Computed values

According to DFT-PBEsol, VPdAu(110) surface (No. 107) (13.6-Å-thick slab) (remark: doubtful) has a DOS near E_F (about ±0.2 eV) of 0.918 states/eV per atom, a spin polarization near the Fermi level of 6.99 % and a largest on-site spin moment of 1.585 μ_B.

At the HISS level, a (11-20) slab of gadolinium diboride (about 8 Å thick, with hafnium in place of the outermost gadolinium) shows a DOS near E_F (about ±0.2 eV) of 0.380 states/eV per atom, a spin polarization near the Fermi level of -7.36 % and a largest on-site spin moment of 7.102 μ_B.

At the vdW-DF level, LaAuAs(11-20) surface (No. 194) (8.8-Å-thick slab) shows a DOS near E_F (about ±0.2 eV) of 0.538 states/eV per atom.

At the SOGGA level, a (10-10) slab of AuCu5 (approximately 12 Å in thickness, {11-20}-oriented with respect to the parent hexagonal axes) shows a DOS near E_F (about ±0.2 eV) of 0.295 states/eV per atom.

According to rev-vdW-DF2, Ag2CrBr6 (No. 148) has a DOS near E_F (about ±0.2 eV) of 0.899 states/eV per atom, a spin polarization near the Fermi level of 42.38 % and a largest on-site spin moment of 2.813 μ_B.

At the DFT (LDA) level, WSi(001) surface (No. 129) (11.2-Å-thick slab) shows a DOS near E_F (about ±0.2 eV) of 0.824 states/eV per atom.

At the HISS level, PtGaSi(101) surface (No. 129) (10.1-Å-thick slab) (remark: doubtful) shows a DOS near E_F (about ±0.2 eV) of 0.387 states/eV per atom.

At the MS-PBEl level, Ir5Pt(101) surface (No. 123) (10.6-Å-thick slab) shows a DOS near E_F (about ±0.2 eV) of 1.079 states/eV per atom.

According to DFT-PBEsol, the (110) surface of RbUAuTe3 (Cmcm) (8.3 Å film) has a DOS near E_F (about ±0.2 eV) of 1.039 states/eV per atom, a spin polarization near the Fermi level of 99.99 % and a largest on-site spin moment of 2.019 μ_B.

At the DFT-HSE06 level, MgSc3In2(110) surface (No. 123) (5.0-Å-thick slab) shows a DOS near E_F (about ±0.2 eV) of 0.765 states/eV per atom.

According to HISS, Cu7GaAl4(001) surface (No. 2) (12.6-Å-thick slab) has a DOS near E_F (about ±0.2 eV) of 0.246 states/eV per atom.

At the DFT-PBEsol level, CoNiCu2 (No. 156) shows a DOS near E_F (about ±0.2 eV) of 0.902 states/eV per atom, an average v_F of 3.186 10⁵ m/s, a spin polarization near the Fermi level of -61.39 %, a Hill-averaged shear modulus G_H of 77.37 GPa, a VRH-averaged elastic modulus E of 204.9 GPa and a single-crystal elastic constant C11 of 313.2 GPa.